Computed values

compound	symmetry	case	functional	remark	result
Pd2B	Pnnm	-	r2SCAN meta-GGA	-	percent a-axis strain at 1% volumetric strain 0.41; axial strain εb (%) at a volume strain of 1% 0.22; % change in c per 1% change in cell volume 0.37
RhCrZnO4	Imma	-	r2SCAN+U	-	1D u_rms(Zn) at 0 K 0.040 Å; 1D u_rms(Cr) at 0 K 0.036 Å; 1D u_rms(Rh) at 0 K 0.029 Å; 1D u_rms(O) at 0 K 0.049 Å
MoCu2Se4	I-42m	-	r2SCAN and r2SCAN+rVV10	-	ordinary refractive index 2.994; nc 2.596
WO5Se	Cc	-	r2SCAN meta-GGA	-	maximum longitudinal piezoelectric stress coefficient 5.41 C/m²; maximum longitudinal piezoelectric strain coefficient 25.1 pC/N; largest shear piezoelectric strain coefficient 47.2 pC/N; magnitude of the piezoelectric charge constant under hydrostatic pressure 22.9 pC/N; longitudinal g_max 199 mV m/N; largest electromechanical coupling k_t² 34.1 %
CdI2-type MgCl2	-	at 600 K	r2SCAN+rVV10	-	upper cut-off frequency enclosing 50% of the integrated spectral thermal conductivity κ(ω) for 100 nm grains 95 1/cm; upper cut-off frequency enclosing 90% of the integrated spectral thermal conductivity κ(ω) for 100 nm grains 182 1/cm
AgCoRhF6	P312	-	r2SCAN+U	-	mean on-site interatomic force constant (IFC) for Ag 59 N/m; mean on-site interatomic force constant (IFC) for Co 196 N/m; mean on-site interatomic force constant (IFC) for Rh 582 N/m; mean on-site interatomic force constant (IFC) for F 130 N/m
Al2ZnSeS3	P1	-	r2SCAN meta-GGA	signs depend on the cell's orientation	ionic Pockels tensor component r41^ion 0.31 pm/V; ionic Pockels tensor component r52^ion 0.28 pm/V; ionic Pockels tensor component r63^ion 0.15 pm/V; ionic Pockels tensor component r51^ion -0.08 pm/V; ionic Pockels tensor component r53^ion 0.06 pm/V; ionic Pockels tensor component r11^ion 0.11 pm/V
MgCrV(PO4)2F2	P-1	-	r2SCAN+U	-	r.m.s. amplitude of vibration of vanadium parallel to the a axis at 298 K 0.075 Å; root-mean-square displacement of vanadium atoms along b at 298 K 0.061 Å; root-mean-square displacement of vanadium along the c axis at 298 K 0.065 Å; r.m.s. amplitude of vibration of phosphorus parallel to the a axis at 298 K 0.059 Å; root-mean-square displacement of phosphorus atoms along b at 298 K 0.063 Å; root-mean-square displacement of phosphorus along the c axis at 298 K 0.066 Å
Te3SeO8	P-1	-	r2SCAN+rVV10	-	largest phonon frequency in the Brillouin zone 823 1/cm; maximum ωLO(Γ) 823 1/cm; mean vibrational frequency 335 1/cm; Debye temperature θD from the average phonon frequency 642 K; width of the widest forbidden frequency range between phonon bands 77 1/cm; vibrational zero-point energy 62.3 meV/atom
Dy2S3	Pnma	at 600 K	r2SCAN meta-GGA	-	upper cut-off frequency enclosing 50% of the integrated spectral thermal conductivity κ(ω) 51 1/cm; upper cut-off frequency enclosing 90% of the integrated spectral thermal conductivity κ(ω) 120 1/cm
Cu3Ca2O5	Cmmm	at 300 K	r2SCAN meta-GGA	-	upper cut-off frequency enclosing 50% of the integrated spectral thermal conductivity κ(ω) 114 1/cm; upper cut-off frequency enclosing 90% of the integrated spectral thermal conductivity κ(ω) 251 1/cm
AlGaZnF6	P312	-	r2SCAN meta-GGA	-	largest component of the Pockels tensor 1.20 pm/V; maximum electro-optic figure of merit n³r 4.38 pm/V; maximum electro-optic figure of merit n³r/ε (ε along the field) 0.42 pm/V